Computed values

r²SCAN-D4/SMD//B3LYP-D4 run on the aqueous cleavage of the Si-O bond of Si(OH)3-OSiH3 (a cluster model of SiO2) by water (helped by H3PO4), 3 further explicit waters, etchant at 1 mol/L, associative path (remark: this method missed its lab check) finished: ΔG(INT3, adduct) vs. separated reactants at 25 °C = 62.7 kJ mol⁻¹
HSE06 ΔSCF on r²SCAN geometries run on zinc blende gallium monoarsenide (F-43m, No. 216), V_Ga-Se_As associate, charge -2, atom: Se with 3 Ga at 2.48 Å, part of the defect (remark: such values missed their lab check, which had only other elements; one k-point can split like atoms by about 0.3 eV) finished: Se 3d XPS chemical shift vs. Se on the As site (q = +1) = -1.22 eV
HSE06 on r²SCAN geometries run on amorphous oxide of In and Ga in the atomic ratio 1:5, Ga atom (bonded to 4 O and 1 H; to 5 O without the defect; 1.78 Å from the defect) at an O vacancy holding one H (charge +1; as H on metal; the missing O was bonded to 3 Ga; nearest metals Ga at 1.7 Å, Ga at 2.1 Å, Ga at 2.2 Å, Ga at 3.4 Å and Ga at 3.6 Å) (remark: such values missed their lab check; a learned potential made the glass; the structure isn't a minimum in HSE06; the sign means little, as η is near 1) finished: ⁷¹Ga quadrupolar coupling constant C_Q = 31.9 MHz
PBEsol run on cubic boron nitride, Br_i, at the energy minimum of the migration path (remark: not checked against measurements) finished: Ω_rel for q = +1 with E_F at the valence-band maximum = 23.1 Å3, Ω_rel for q = +1 with E_F at the conduction-band minimum = 23.5 Å3
r²SCAN+rVV10 run on free-standing (100) slab of polar orthorhombic (Pca21) ZrO2 with 6 cation layers, polar axis c, 1×2 cell, bare, 1 Mg for Zr and 1 O vacancy per 51 Å² cell, dopants in the middle layers (remark: not checked against measurements; the doped film is only metastable) finished: mean change on doping in the bond vectors of cation layer 1, counted from the surface, mean of both faces = 0.17 Å, mean change on doping in the bond vectors of cation layer 2, counted from the surface, mean of both faces = 0.22 Å, mean change on doping in the bond vectors of cation layer 3, counted from the surface, mean of both faces = 0.21 Å
r2SCAN run on wurtzite gallium mononitride (P6_3mc, No. 186), B_Ga-Al_Ga associate, charge +1, Cs symmetry, atom: the defect's B, with 3 N as neighbours (remark: further local modes may be missing) finished: on-site force constant along the stiffest axis (all other atoms fixed) = 25.8 eV/Å², middle eigenvalue of the on-site force-constant matrix with all other atoms held fixed = 25.0 eV/Å², self-force constant along the softest principal axis with the rest of the lattice frozen = 14.8 eV/Å²
HSE06 on r²SCAN geometries run on amorphous InGaZnO_x (In/Ga/Zn molar ratio 10/1/1), O atom (bonded to 3 In and 1 Ga; 3.25 Å from the defect) at an O vacancy (charge +2; the missing O was bonded to 2 In and 1 Ga; nearest metals Ga at 1.3 Å, In at 2.4 Å, In at 2.5 Å, Zn at 2.9 Å and In at 3.3 Å) (remark: such values missed their lab check; a learned potential made the glass; includes a lasting rearrangement of the glass) finished: C_Q(¹⁷O) = -3.15 MHz
r²SCAN-D4/SMD//B3LYP-D4 run on H3PO4-mediated Si–O bond scission in the SiO2 model cluster SiF3-OSi(OH)3 in water, extra explicit waters: 4, etchant: 1 M, mechanism: associative (remark: this method missed its lab check; the vibrations don't confirm a saddle) finished: ΔG(TS5, Si-O breaking) at 25 °C relative to separated reactants = 34.1 kJ mol⁻¹
RPBE//rev-vdW-DF2 run on reaction Ir(C2H4)2(acac)* → Ir(CH3C(O)CC(CH3)O)(C2H4)2* + H* on Ir(111) precovered with 6.2 CH3 per nm², 1.61 nm² cell, acac: acetylacetonate (remark: the reactant is unbound in this method, so this means little) finished: E_a from the adsorbed reactant = 3.92 eV
ωB97M-V/C-PCM//B3LYP-D4 run on Si-N bond scission by aqueous H3PO4 in Si(OH)3-NHSiH3 (a model cluster for Si3N4), 1 M etchant, no further explicit water, associative path (remark: this method missed its lab check; the change with temperature is unreliable; ωB97M-V's Si-N barriers are far below those from measured etch rates) finished: log10 of the reaction rate per bond in 1/s from the Eyring equation at 80 °C with 1 M etchant = 6.3, log10 of the reaction rate per bond in 1/s from the Eyring equation at 160 °C with 1 M etchant = 5.8
r2SCAN run on amorphous In-Zn oxide (In:Zn = 1:2), O atom (bonded to 1 In and 3 Zn; 2.34 Å from the defect) at an O vacancy holding one H (charge +1; as H on metal; the missing O was bonded to 5 Zn; nearest metals Zn at 1.9 Å, Zn at 2.0 Å, Zn at 2.1 Å, Zn at 2.4 Å and Zn at 2.5 Å) (remark: such values missed their lab check; a learned potential made the glass) finished: C_Q(¹⁷O) = 3.19 MHz, quadrupole asymmetry parameter η = 0.84
r²SCAN+rVV10 run on monoclinic (P21/c) HfO2 with Y on 6.25% of the cation sites and compensating vacancies on 1.56% of the O sites, with the dopants filling adjacent cation planes in turn, normal to the polar phase's b axis, stress-free, Hf30Y2O63 cell finished: theoretical density = 9.805 g/cm³, effective polar phonon frequency = 342 cm-1
PBEsol on rescaled r²SCAN geometries run on dinickel silicide (Pnma, No. 62), interstitial S diffusion (remark: not checked against measurements; the small cell strains the interstitial, raising its energy; the small cell strains the saddle, raising its energy; an unconverged hop may be higher) finished: classical (001) in-plane migration barrier (no ZPE) = 0.50 eV, activation energy for migration in the (001) plane including r2SCAN zero-point energy = 0.48 eV
DD-RSH-CAM run on β-yttrium(III) fluoride, Si_F, Wyckoff position 4c, coordinated by 3 Y and 8 F at 2.63 Å on average (remark: this charge state isn't settled) finished: nearest-neighbor Si-Y distance (charge state -3) = 2.62 Å, off-center distance of the Si dopant, charge state -3 = 1.16 Å, nearest-neighbor Si-Y distance (charge state -4) = 2.77 Å, off-center distance of the Si dopant, charge state -4 = 1.36 Å, nearest-neighbor Si-Y distance (charge state -5) = 2.72 Å, off-center distance of the Si dopant, charge state -5 = 1.35 Å
RPBE//r²SCAN+rVV10 run on Re(0001) with 8.6 F per nm² on its terrace, etch step *ReF4 + *F → ReF5(g) (the Re is an adatom, and takes F from the terrace), 1.05 nm² cell (remark: not checked against measurements; the open-shell product is less sure; the reference surface relaxed to a lower form; the surface rearranged as it relaxed) finished: overall barrier height with desorption, max(E_j − E_i) for state j after state i = 1.13 eV
HSE06 run on alpha-Al2O3 (R-3c), Hf on Al's site next to Y on Al's site, charge 0, spin 1/2, about C3 symmetry, nucleus: Al with 6 O at 1.84 to 2.01 Å, 3.53 Å from the atom with the most spin, mean of 3 alike (remark: the isotropic part lacks core polarization) finished: aluminum-27 A-tensor principal value closest to zero = 2.48 MHz, intermediate-magnitude principal component of A(²⁷Al) = 2.57 MHz, largest-magnitude principal value of the ²⁷Al hyperfine tensor = 4.03 MHz